Relaxed structures from a DFT study of interstitial Li at the Ga core of the perfect 60° dislocation in GaAs (F-43m)

They can include metastable forms and reference structures, such as a clean host or a free molecule. Learned potentials proposed many of the starting structures, and made any amorphous part.

The defect in the dipole's cell (As288Ga288Li, charge +1), relaxed in r2SCAN:
577
Lattice="18.9511 -19.7375 -0.8986 22.6495 19.7375 0.508 0 0 16.0337" pbc="T T T"
As 24.82 -0.435 -0.231
As 23.016 -3.708 0.012
Ga 18.337 -2.878 -0.002
Ga 25.32 -2.871 0.014
Ga 23.183 -6.171 0.141
As 16.101 -3.752 0.087
As 20.651 -16.86 0.211
Ga 23.032 -16.024 0.208
As 23.195 -13.558 0.236
As 25.609 -10.274 0.231
Ga 20.934 -9.45 0.223
As 20.877 -6.99 0.163
As 27.958 -6.922 0.206
Ga 16.272 -6.191 0.224
As 30.335 -3.438 0.189
Ga 16.132 -16.035 0.269
As 16.284 -13.581 0.327
Ga 25.559 -12.765 0.252
Ga 18.589 -12.737 0.266
As 18.629 -10.283 0.267
Ga 27.955 -9.442 0.27
Ga 30.299 -5.997 0.272
Ga 14.076 -9.474 0.385
As 14.015 -7.054 0.392
Ga 11.644 -3.016 0.421
As 11.139 -0.641 0.39
As 11.79 -10.284 0.512
Ga 32.872 -2.747 0.493
Ga 9.474 -6.365 0.625
As 7.161 -7.045 0.728
As 40.429 -0.437 0.665
As 33.506 -0.325 0.735
Ga 35.916 0.44 0.693
As 9.471 -3.985 0.751
As 36.469 2.865 0.837
Ga 5.169 -2.854 0.879
Ga 1.203 0.443 1.05
Ga 32.135 3.965 1.004
Ga 34.45 7.051 0.959
As 5.713 -0.439 1.076
Ga 8.139 0.333 1.073
As 8.826 2.745 1.139
As 29.901 3.107 1.143
As 32.139 6.354 1.052
As 11.316 6.002 1.249
Ga 27.551 7.08 1.237
Ga 29.808 10.288 1.163
Ga 11.359 3.45 1.263
Ga 13.651 6.921 1.325
As 13.657 9.443 1.274
As 27.519 9.498 1.258
Ga 16.001 10.269 1.348
Ga 25.328 13.592 1.341
Ga 25.439 3.744 1.409
As 18.403 6.152 1.405
As 25.308 6.188 1.352
Ga 20.707 6.983 1.401
As 20.667 9.444 1.375
Ga 22.969 10.284 1.351
As 23.025 12.74 1.381
As 16.063 12.758 1.353
Ga 18.422 13.555 1.397
As 25.502 16.043 1.422
As 14.445 -0.544 1.543
As 16.251 2.834 1.46
As 23.207 2.86 1.502
Ga 18.552 3.686 1.489
As 18.62 16.02 1.458
Ga 20.995 16.864 1.467
As 21.362 -0.441 1.747
Ga 16.674 0.386 1.664
Ga 23.616 0.421 1.729
As 28.27 -0.362 1.77
As 19.521 -3.715 2.024
Ga 21.796 -2.881 1.985
As 26.603 -3.659 2.063
Ga 14.933 -2.927 2.073
Ga 28.946 -2.777 2.12
Ga 30.265 0.895 2.058
Ga 19.547 -16.021 2.223
Ga 22.048 -12.732 2.241
As 22.097 -10.267 2.229
Ga 24.428 -9.452 2.225
As 17.424 -7.01 2.228
As 24.39 -6.977 2.161
Ga 19.703 -6.169 2.159
Ga 26.717 -6.139 2.186
As 17.209 -16.884 2.258
As 19.718 -13.563 2.262
Ga 15.194 -12.721 2.342
As 29.119 -10.319 2.293
Ga 17.493 -9.454 2.275
As 31.476 -6.889 2.307
As 15.206 -10.29 2.374
Ga 12.873 -6.259 2.413
As 12.75 -3.849 2.404
Ga 10.643 -9.513 2.535
Ga 33.852 -6.127 2.453
As 34.013 -3.641 2.504
As 10.616 -7.118 2.601
Ga 36.45 -2.867 2.569
As 36.972 -0.435 2.686
Ga 39.357 0.419 2.679
Ga 6.07 -6.203 2.755
Ga 8.46 -3.093 2.797
Ga 32.565 0.716 2.778
As 6.157 -3.774 2.858
Ga 35.472 3.785 2.858
As 35.551 6.208 2.935
As 2.274 -0.414 3.048
As 33.182 3.073 2.968
Ga 30.961 7.137 3.034
As 9.05 -0.727 3.1
Ga 4.654 0.438 3.079
As 5.21 2.864 3.108
Ga 7.658 3.622 3.138
As 30.966 9.529 3.148
Ga 28.753 3.9 3.158
As 7.762 6.113 3.162
As 28.704 6.307 3.227
Ga 10.141 6.889 3.233
As 12.668 2.705 3.305
As 24.109 9.458 3.347
Ga 12.488 10.316 3.258
Ga 26.387 10.311 3.277
As 26.423 12.745 3.329
Ga 13.144 0.235 3.424
As 26.592 2.912 3.42
Ga 14.987 3.635 3.421
As 14.878 6.122 3.353
As 21.878 6.16 3.41
Ga 17.205 6.966 3.396
Ga 24.153 7.01 3.358
As 17.178 9.443 3.361
Ga 19.506 10.264 3.38
As 19.57 12.73 3.398
Ga 21.898 13.565 3.395
Ga 24.432 16.891 3.441
As 19.763 2.857 3.518
Ga 22.035 3.704 3.49
As 22.096 16.023 3.461
As 17.898 -0.446 3.717
Ga 20.156 0.411 3.71
Ga 27.038 0.496 3.72
As 24.82 -0.435 3.777
As 23.016 -3.708 4.02
Ga 18.338 -2.878 4.006
Ga 25.321 -2.871 4.022
Ga 23.184 -6.171 4.149
As 16.101 -3.752 4.096
As 20.652 -16.86 4.219
Ga 23.033 -16.024 4.216
As 23.195 -13.557 4.245
As 25.609 -10.274 4.239
Ga 20.936 -9.449 4.231
As 20.877 -6.989 4.171
As 27.958 -6.922 4.215
Ga 16.273 -6.19 4.232
As 30.334 -3.44 4.197
Ga 16.142 -16.038 4.277
As 16.29 -13.583 4.327
Ga 25.559 -12.765 4.26
Ga 18.597 -12.735 4.273
As 18.63 -10.281 4.275
Ga 27.955 -9.442 4.279
Ga 30.299 -5.999 4.28
Ga 14.079 -9.471 4.389
As 14.015 -7.053 4.4
Ga 11.645 -3.016 4.43
As 11.139 -0.642 4.4
As 11.789 -10.276 4.521
Ga 32.87 -2.755 4.501
Ga 9.474 -6.365 4.632
As 7.16 -7.043 4.735
As 40.43 -0.438 4.673
As 33.505 -0.329 4.737
Ga 35.918 0.434 4.703
As 9.471 -3.985 4.759
As 36.477 2.86 4.836
Ga 5.17 -2.855 4.888
Ga 34.465 7.066 4.942
Ga 32.128 3.942 4.984
As 32.107 6.374 5.031
As 5.713 -0.44 5.085
Ga 8.139 0.333 5.082
Ga 1.204 0.443 5.058
As 8.826 2.745 5.148
As 29.892 3.115 5.157
Ga 27.547 7.084 5.247
Ga 29.803 10.29 5.171
Ga 11.359 3.45 5.272
As 11.316 6.002 5.258
Ga 13.652 6.921 5.333
As 13.657 9.443 5.283
As 27.516 9.5 5.267
Ga 25.439 3.744 5.418
As 18.403 6.152 5.414
As 25.305 6.189 5.36
Ga 20.707 6.983 5.41
As 20.667 9.444 5.384
Ga 16.001 10.269 5.356
Ga 22.969 10.284 5.359
As 23.025 12.74 5.389
As 16.063 12.758 5.362
Ga 18.422 13.555 5.405
Ga 25.328 13.592 5.35
As 25.502 16.043 5.43
As 16.251 2.834 5.468
As 23.207 2.86 5.51
Ga 18.553 3.686 5.497
As 18.62 16.02 5.467
Ga 20.996 16.863 5.475
As 14.445 -0.544 5.551
Ga 16.674 0.386 5.673
Ga 23.616 0.421 5.738
As 21.362 -0.441 5.756
As 28.264 -0.366 5.779
As 19.521 -3.715 6.033
Ga 21.796 -2.881 5.994
As 26.604 -3.657 6.072
Ga 14.934 -2.927 6.082
Ga 28.949 -2.78 6.132
Ga 30.244 0.905 6.067
Ga 19.549 -16.021 6.232
Ga 22.049 -12.731 6.25
As 22.098 -10.266 6.238
Ga 24.428 -9.452 6.233
As 17.425 -7.008 6.237
As 24.391 -6.976 6.17
Ga 19.704 -6.168 6.168
Ga 26.718 -6.139 6.195
As 17.211 -16.886 6.269
As 19.718 -13.563 6.272
As 29.119 -10.319 6.302
Ga 17.499 -9.451 6.285
As 31.475 -6.89 6.316
Ga 15.256 -12.702 6.353
As 15.206 -10.278 6.384
Ga 12.875 -6.259 6.422
As 12.751 -3.849 6.413
Ga 10.643 -9.509 6.548
Ga 33.852 -6.128 6.462
As 34.013 -3.64 6.513
As 10.615 -7.116 6.61
Ga 36.45 -2.869 6.578
As 36.974 -0.436 6.696
Ga 39.359 0.418 6.687
Ga 6.07 -6.204 6.765
Ga 8.46 -3.094 6.806
Ga 32.536 0.667 6.787
As 6.157 -3.775 6.867
Ga 35.507 3.761 6.87
As 33.182 3.038 6.993
Li 33.229 5.51 7.044
As 35.594 6.226 6.955
As 9.048 -0.728 7.109
As 2.274 -0.415 7.056
Ga 4.654 0.437 7.087
As 5.21 2.864 7.117
Ga 7.658 3.622 7.147
Ga 30.945 7.154 7.102
Ga 28.75 3.908 7.178
As 7.762 6.113 7.17
As 28.694 6.313 7.24
Ga 10.141 6.889 7.241
As 30.963 9.542 7.157
As 12.668 2.705 7.314
Ga 12.488 10.315 7.266
Ga 26.385 10.312 7.288
As 26.423 12.745 7.338
Ga 13.144 0.235 7.432
As 26.592 2.913 7.43
Ga 14.987 3.635 7.429
As 14.878 6.122 7.361
As 21.879 6.16 7.419
Ga 17.205 6.966 7.405
Ga 24.154 7.01 7.369
As 17.178 9.443 7.369
As 24.108 9.458 7.356
Ga 19.506 10.264 7.388
As 19.57 12.729 7.407
Ga 21.898 13.565 7.403
As 19.764 2.858 7.527
Ga 22.036 3.705 7.499
As 22.096 16.023 7.47
Ga 24.432 16.891 7.45
As 17.898 -0.445 7.725
Ga 20.157 0.411 7.719
Ga 27.037 0.495 7.732
As 24.819 -0.434 7.787
As 23.016 -3.708 8.029
Ga 18.338 -2.878 8.015
Ga 25.321 -2.871 8.032
As 16.102 -3.751 8.104
As 20.652 -16.86 8.229
Ga 23.033 -16.024 8.225
As 25.609 -10.274 8.248
Ga 20.936 -9.449 8.24
As 20.877 -6.989 8.18
As 27.958 -6.922 8.223
Ga 16.274 -6.189 8.242
Ga 23.184 -6.171 8.158
As 30.335 -3.439 8.208
Ga 16.141 -16.038 8.287
As 23.195 -13.558 8.254
Ga 25.559 -12.765 8.269
Ga 18.597 -12.735 8.285
As 18.63 -10.281 8.285
Ga 27.955 -9.442 8.287
Ga 30.3 -5.999 8.289
As 16.29 -13.583 8.354
Ga 14.083 -9.468 8.411
As 14.016 -7.051 8.41
Ga 11.645 -3.016 8.438
As 11.139 -0.643 8.406
As 11.79 -10.265 8.534
Ga 32.871 -2.751 8.511
Ga 9.474 -6.365 8.644
As 7.16 -7.043 8.746
As 40.43 -0.438 8.683
Ga 35.917 0.435 8.711
As 9.471 -3.986 8.768
As 33.502 -0.323 8.758
Ga 5.169 -2.855 8.896
As 36.476 2.86 8.866
Ga 34.475 7.08 9.024
As 5.713 -0.44 9.093
Ga 8.138 0.334 9.09
Ga 1.203 0.442 9.066
Ga 32.117 3.944 9.074
As 32.119 6.375 9.107
As 8.825 2.745 9.156
As 29.886 3.1 9.162
Ga 29.802 10.291 9.188
Ga 11.359 3.45 9.28
As 11.316 6.002 9.266
Ga 13.652 6.921 9.342
Ga 27.545 7.087 9.265
As 13.657 9.443 9.291
As 27.515 9.502 9.278
Ga 25.439 3.744 9.43
As 18.403 6.152 9.422
As 25.305 6.189 9.371
Ga 20.707 6.983 9.419
As 20.667 9.444 9.392
Ga 16.001 10.269 9.364
Ga 22.969 10.284 9.369
As 23.025 12.74 9.398
As 16.063 12.758 9.37
Ga 18.422 13.554 9.414
Ga 25.328 13.592 9.359
As 25.502 16.042 9.439
As 16.251 2.834 9.476
As 23.207 2.86 9.519
Ga 18.553 3.686 9.506
As 18.62 16.019 9.476
Ga 20.995 16.863 9.484
As 14.445 -0.544 9.56
Ga 16.674 0.386 9.681
Ga 23.616 0.421 9.748
As 21.362 -0.441 9.765
As 28.268 -0.363 9.789
As 19.521 -3.715 10.041
Ga 21.796 -2.881 10.002
As 26.603 -3.659 10.08
Ga 14.933 -2.927 10.091
Ga 28.947 -2.778 10.141
Ga 30.261 0.892 10.09
Ga 19.547 -16.021 10.241
As 22.097 -10.267 10.247
Ga 24.428 -9.452 10.242
As 17.425 -7.01 10.246
As 24.39 -6.977 10.178
Ga 19.703 -6.168 10.176
Ga 26.717 -6.14 10.204
As 17.209 -16.884 10.28
As 19.718 -13.563 10.282
Ga 22.048 -12.732 10.259
As 29.119 -10.319 10.31
Ga 17.494 -9.454 10.295
As 31.476 -6.889 10.325
Ga 15.197 -12.721 10.371
As 15.207 -10.29 10.397
Ga 12.874 -6.259 10.433
As 12.75 -3.849 10.422
Ga 33.852 -6.126 10.47
As 34.013 -3.639 10.523
Ga 10.642 -9.51 10.569
As 10.615 -7.116 10.62
Ga 36.45 -2.867 10.587
As 36.971 -0.436 10.706
Ga 39.356 0.419 10.695
Ga 6.07 -6.203 10.776
Ga 8.46 -3.094 10.814
Ga 32.565 0.721 10.808
As 6.157 -3.774 10.875
Ga 35.474 3.785 10.885
As 33.184 3.075 11.019
As 35.556 6.207 10.981
As 9.048 -0.727 11.117
As 2.274 -0.414 11.065
Ga 4.654 0.437 11.096
As 5.21 2.864 11.125
Ga 7.658 3.622 11.155
Ga 28.753 3.899 11.193
As 7.762 6.113 11.179
As 28.703 6.306 11.245
Ga 10.141 6.889 11.25
Ga 30.964 7.138 11.159
As 30.965 9.532 11.166
As 12.668 2.705 11.322
Ga 12.488 10.315 11.275
Ga 26.386 10.312 11.3
As 26.422 12.745 11.348
Ga 13.144 0.235 11.441
As 26.591 2.911 11.439
Ga 14.987 3.636 11.438
As 14.878 6.122 11.37
As 21.878 6.16 11.428
Ga 17.205 6.966 11.413
Ga 24.153 7.01 11.379
As 17.178 9.443 11.377
As 24.108 9.458 11.365
Ga 19.506 10.264 11.397
As 19.57 12.729 11.415
Ga 21.898 13.565 11.412
As 19.763 2.857 11.535
Ga 22.035 3.704 11.508
As 22.096 16.023 11.478
Ga 24.432 16.891 11.459
As 17.897 -0.446 11.734
Ga 20.156 0.411 11.727
Ga 27.039 0.495 11.743
As 24.82 -0.435 11.796
As 23.016 -3.708 12.037
Ga 18.337 -2.878 12.023
Ga 25.321 -2.872 12.04
As 16.101 -3.752 12.113
As 20.651 -16.86 12.237
Ga 23.032 -16.024 12.233
Ga 20.934 -9.45 12.249
As 20.877 -6.99 12.189
As 27.958 -6.922 12.232
Ga 23.183 -6.171 12.166
As 30.335 -3.439 12.216
Ga 16.133 -16.035 12.296
As 23.195 -13.558 12.262
Ga 25.559 -12.765 12.277
Ga 18.59 -12.737 12.293
As 18.629 -10.283 12.294
As 25.609 -10.274 12.256
Ga 27.955 -9.442 12.296
Ga 16.272 -6.19 12.25
Ga 30.299 -5.998 12.298
As 16.285 -13.581 12.357
Ga 14.076 -9.473 12.416
As 14.015 -7.054 12.418
Ga 11.644 -3.016 12.447
As 11.138 -0.642 12.414
As 11.79 -10.283 12.543
Ga 32.871 -2.747 12.521
Ga 9.474 -6.365 12.653
As 40.429 -0.437 12.69
Ga 35.914 0.44 12.721
As 7.161 -7.045 12.754
As 9.47 -3.985 12.776
As 33.502 -0.324 12.766
Ga 5.169 -2.854 12.905
As 36.469 2.864 12.868
Ga 32.134 3.966 13.045
Ga 34.45 7.052 12.998
As 5.713 -0.44 13.102
Ga 8.139 0.333 13.099
Ga 1.202 0.443 13.075
As 32.139 6.355 13.096
As 8.826 2.745 13.165
As 29.901 3.106 13.173
Ga 29.807 10.288 13.198
Ga 11.359 3.45 13.288
As 11.316 6.002 13.274
Ga 27.552 7.079 13.272
As 13.657 9.443 13.3
As 27.519 9.497 13.284
Ga 25.439 3.744 13.438
As 18.403 6.152 13.431
As 25.307 6.188 13.378
Ga 13.652 6.921 13.35
Ga 20.707 6.983 13.427
As 20.667 9.444 13.401
Ga 16.001 10.27 13.373
Ga 22.969 10.284 13.377
As 23.025 12.74 13.407
As 16.063 12.759 13.378
Ga 18.422 13.555 13.422
Ga 25.328 13.592 13.368
As 25.502 16.043 13.448
As 16.251 2.834 13.485
As 23.207 2.86 13.527
Ga 18.552 3.686 13.514
As 18.62 16.02 13.484
Ga 20.995 16.864 13.492
As 14.445 -0.544 13.568
Ga 16.674 0.386 13.69
As 21.361 -0.441 13.773
As 28.272 -0.361 13.797
Ga 23.616 0.421 13.756
As 19.52 -3.716 14.049
Ga 21.795 -2.881 14.011
As 26.603 -3.658 14.089
Ga 14.933 -2.927 14.099
Ga 28.947 -2.776 14.148
Ga 30.266 0.897 14.097
Ga 19.545 -16.021 14.249
As 24.39 -6.977 14.186
Ga 19.702 -6.169 14.184
Ga 26.717 -6.139 14.212
As 17.207 -16.884 14.286
As 19.717 -13.563 14.289
Ga 22.047 -12.732 14.267
As 22.097 -10.267 14.255
As 29.119 -10.319 14.319
Ga 17.491 -9.455 14.302
Ga 24.427 -9.452 14.25
As 17.424 -7.011 14.254
As 31.476 -6.889 14.333
Ga 15.19 -12.725 14.373
As 15.205 -10.293 14.402
Ga 12.873 -6.26 14.44
As 12.75 -3.849 14.43
Ga 33.852 -6.127 14.478
As 34.013 -3.64 14.53
Ga 10.639 -9.514 14.568
As 10.615 -7.119 14.628
Ga 36.45 -2.866 14.595
As 36.973 -0.434 14.712
Ga 39.357 0.42 14.704
Ga 6.07 -6.204 14.783
Ga 8.46 -3.093 14.823
Ga 32.569 0.725 14.813
As 6.157 -3.775 14.884
Ga 35.468 3.788 14.889
As 33.177 3.081 15.009
As 35.547 6.211 14.973
As 9.049 -0.727 15.125
As 2.274 -0.414 15.073
Ga 4.654 0.438 15.104
As 5.21 2.865 15.133
Ga 30.988 7.122 15.115
Ga 7.658 3.622 15.163
Ga 28.754 3.904 15.192
As 7.762 6.113 15.187
As 30.965 9.521 15.174
As 12.668 2.705 15.331
As 28.714 6.311 15.254
Ga 10.141 6.889 15.258
Ga 12.488 10.316 15.283
Ga 26.388 10.31 15.305
Ga 13.144 0.235 15.449
As 26.594 2.913 15.446
Ga 14.987 3.636 15.446
As 14.878 6.122 15.378
As 21.878 6.16 15.436
Ga 17.204 6.966 15.421
Ga 24.154 7.01 15.386
As 17.178 9.443 15.386
As 24.109 9.458 15.373
Ga 19.506 10.264 15.405
As 19.57 12.73 15.423
As 26.423 12.744 15.355
Ga 21.898 13.566 15.42
As 19.763 2.857 15.544
Ga 22.035 3.704 15.516
As 22.096 16.024 15.486
Ga 24.431 16.892 15.467
As 17.897 -0.446 15.742
Ga 20.156 0.411 15.735
Ga 27.038 0.496 15.747
